First-principles data

Task: estimate the LAK on r²SCAN geometries result for an O atom (bonded to 1 In and 2 Ga at 1.86 to 2.19 Å) in InGaZnO$_{4}$ (amorphous, quench rate = 3 K/ps) (melt-quench model no. 2, without defects) (remark: such values missed their lab check; a learned potential made the glass).
Answer: C_Q(¹⁷O) 5.44 MHz